When the (101) surface of SnIr5RhScB in Imm2 is calculated with r²SCAN, the surface energy σ is 2.24 J/m².
We ran r²SCAN on the (001) surface of Pd4MnH in Amm2 and found that its surface energy σ is 1.38 J/m².
When the (100) surface of Co2MoTiGe2 in I-42d (no spin) is calculated with r2SCAN+rVV10 (remark: may be polar), the surface energy σ is 2.93 J/m².
We ran r²SCAN on the (112) surface of FeRh2Sb in I4/mmm and found that its surface energy σ is 1.10 J/m².
We ran r²SCAN on the (0001) surface of Fe3TiScSi in P6_3mc and found that its surface energy σ is 2.20 J/m².
We ran r²SCAN on the (112) surface of Al2InBeSiN5 in Cc and found that its surface energy σ is 2.10 J/m².
We ran r²SCAN on the (112) surface of AlPt2Li in I4/mmm and found that its surface energy σ is 1.51 J/m².
When the (110) surface of Be2Fe in Fd-3m is calculated with r²SCAN, the surface energy σ is 2.85 J/m².
When the (0001) surface of NiCo3Cr6Si2C2 in R-3m is calculated with r²SCAN, the surface energy σ is 2.43 J/m².
We ran r²SCAN on the (11-24) surface of NiAs-type chromium(II) telluride in P6_3/mmc and found that its surface energy σ is 0.46 J/m².
We ran r²SCAN on the (01-12) surface of BeScON in P3m1 and found that its surface energy σ is 1.29 J/m².
We ran r²SCAN on the (100) surface of Fe2Pd6B in Fm-3m and found that its surface energy σ is 1.70 J/m².
When the (131) surface of Co2Pd14S7 in Fmm2 is calculated with PBEsol, the surface energy σ is 1.23 J/m².
When the (21-30) surface of Li5Ni4N4 in P-6m2 (no spin) is calculated with r²SCAN, the surface energy σ is 0.32 J/m².
We ran r²SCAN on the (001) surface of Fe4LaLi2As4 in I4/mmm and found that its surface energy σ is 0.37 J/m².
We ran r²SCAN on the (311) surface of Cr4CuGdS8 in F-43m (remark: may be polar) and found that its surface energy σ is 0.71 J/m².